Simulation summary

[r2SCAN] MnV₂Se₃ [P6₃/mmc, no. 194]: ρ = 5.74 g/cm³, energy above the lowest-energy combination of other phases = 12 meV/atom, crystal binding energy relative to isolated atoms = 4.37 eV atom⁻¹
[r2SCAN] ThMg2P2 [P-3m1]: ρ = 5.33 g/cm³, energy above the lowest-energy combination of other phases = 122 meV/atom, crystal binding energy relative to isolated atoms = 4.21 eV atom⁻¹, N(EF) = 0.40 per eV per atom
[r2SCAN] YZr5N8 [I-4]: ρ = 6.84 g/cm³, energy above the lowest-energy combination of other phases = 183 meV/atom, crystal binding energy relative to isolated atoms = 6.69 eV atom⁻¹, N(EF) = 0.35 per eV per atom
[r2SCAN] YZr3N5 [Cm]: ρ = 5.73 g/cm³, energy above the lowest-energy combination of other phases = 48 meV/atom, crystal binding energy relative to isolated atoms = 6.84 eV atom⁻¹
[r2SCAN+rVV10] SrHfGe2O7 [C2]: ρ = 5.79 g/cm³, energy above the lowest-energy combination of other phases = 23 meV/atom, crystal binding energy relative to isolated atoms = 6.07 eV atom⁻¹
[r2SCAN] SrZr3N4 [C2/m]: ρ = 6.56 g/cm³, energy above the lowest-energy combination of other phases = 72 meV/atom, crystal binding energy relative to isolated atoms = 6.45 eV atom⁻¹, N(EF) = 0.23 per eV per atom
[LDA] Ta₃WSi₄As₄ [P4mm, no. 99]: ρ = 10.28 g/cm³, energy above the lowest-energy combination of other phases = 49 meV/atom, N(EF) = 0.27 per eV per atom
[rev-vdW-DF2] GeAs₂Te₄ [P6₃mc, no. 186]: ρ = 6.15 g/cm³, energy above the lowest-energy combination of other phases = 4 meV/atom, N(EF) = 0.02 per eV per atom [observed: GeAs2Te4 (trigonal, R-3m): density = 6.26 g/cm³ (X-ray density)]
[r2SCAN+rVV10] Ga₂SnBi₂ [I4/mmm, no. 139]: ρ = 8.72 g/cm³, energy above the lowest-energy combination of other phases = 176 meV/atom, crystal binding energy relative to isolated atoms = 2.75 eV atom⁻¹, N(EF) = 0.44 per eV per atom
[r2SCAN] YZn₈Co₁₅S₃₂ [R3̄m, no. 166]: ρ = 4.64 g/cm³, energy above the lowest-energy combination of other phases = 37 meV/atom, crystal binding energy relative to isolated atoms = 3.94 eV atom⁻¹
[r2SCAN] TaN (tantalum nitride) [P6̄m2, no. 187]: ρ = 14.29 g/cm³, crystal binding energy relative to isolated atoms = 7.64 eV atom⁻¹, N(EF) = 0.174 per eV per atom [observed: TaN (hexagonal, P-62m): density = 14.1 g/cm³ (directly measured, not X-ray density), cohesive energy = 7.8 eV per atom (atomization enthalpy at 298 K, thermochemical cycle)]
[r2SCAN+rVV10] ZnBe₂O₃ [Imm2, no. 44]: ρ = 4.46 g/cm³, crystal binding energy relative to isolated atoms = 5.52 eV atom⁻¹
[r2SCAN] Pd3Te4 [C2/m]: ρ = 8.33 g/cm³, energy above the lowest-energy combination of other phases = 12 meV/atom, crystal binding energy relative to isolated atoms = 3.40 eV atom⁻¹, N(EF) = 0.44 per eV per atom
[r2SCAN] Y6Cu16Al7 [Fm-3m]: ρ = 6.25 g/cm³, energy above the lowest-energy combination of other phases = -4 meV/atom, crystal binding energy relative to isolated atoms = 4.26 eV atom⁻¹, N(EF) = 0.43 per eV per atom
[r2SCAN+rVV10] Rh₅Bi₈ [C2/m, no. 12]: ρ = 11.82 g/cm³, energy above the lowest-energy combination of other phases = 43 meV/atom, crystal binding energy relative to isolated atoms = 3.99 eV atom⁻¹, N(EF) = 0.53 per eV per atom
[r2SCAN] Co₂PtGe₄As₂ [P2₁/c, no. 14]: ρ = 8.66 g/cm³, energy above the lowest-energy combination of other phases = 76 meV/atom, crystal binding energy relative to isolated atoms = 4.21 eV atom⁻¹, N(EF) = 0.22 per eV per atom
[r2SCAN+rVV10] MgIn₄ON₄ [Cmc2₁, no. 36]: ρ = 6.22 g/cm³, energy above the lowest-energy combination of other phases = 82 meV/atom, crystal binding energy relative to isolated atoms = 4.09 eV atom⁻¹
[r2SCAN] Zr₃Tl₂B₄ [C2/m, no. 12]: ρ = 9.07 g/cm³, energy above the lowest-energy combination of other phases = 75 meV/atom, crystal binding energy relative to isolated atoms = 5.79 eV atom⁻¹, N(EF) = 0.37 per eV per atom
[r2SCAN] KBa7In4Nb4O24 [P-43m]: ρ = 6.43 g/cm³, energy above the lowest-energy combination of other phases = 24 meV/atom, crystal binding energy relative to isolated atoms = 5.75 eV atom⁻¹, N(EF) = 0.38 per eV per atom
[r2SCAN] Bi2Hf35Ti11O96 [Cm]: ρ = 9.10 g/cm³, energy above the lowest-energy combination of other phases = 43 meV/atom, crystal binding energy relative to isolated atoms = 7.37 eV atom⁻¹, N(EF) = 0.00 per eV per atom
[r2SCAN] Sc₃HfN₄ [Cmmm, no. 65]: ρ = 6.73 g/cm³, energy above the lowest-energy combination of other phases = -4 meV/atom, crystal binding energy relative to isolated atoms = 6.88 eV atom⁻¹, N(EF) = 0.15 per eV per atom
[optB88-vdW] MoSi₇Se₈S₇Cl [P1, no. 1]: ρ = 3.24 g/cm³, energy above the lowest-energy combination of other phases = 129 meV/atom
[r2SCAN] Si2As2H7 [P-1]: ρ = 1.96 g/cm³, energy above the lowest-energy combination of other phases = 52 meV/atom, crystal binding energy relative to isolated atoms = 2.85 eV atom⁻¹
[r2SCAN] Cr31Rh5Al4 [P4/mmm]: ρ = 7.08 g/cm³, energy above the lowest-energy combination of other phases = 10 meV/atom, crystal binding energy relative to isolated atoms = 3.97 eV atom⁻¹, N(EF) = 0.16 per eV per atom